[HSE06-D3(BJ)//r2SCAN+rVV10] amorphous Al2O3 with 7.2 OH per nm², etch step *Al + *OH + HI(g) → *Al-I + H2O(g) (HI turning OH into H2O), 1.11 nm² cell (remark: not checked against measurements; a better way to the gas may need less; a higher saddle may lie on the way; a lower path may exist; one patch of a glass that a learned potential made; other bonds change too; the saddle covers only a later part of the step; the surface is metastable, as it has a lower form): overall energy barrier, desorption included (largest energy rise from any state to any later state) = 0.55 eV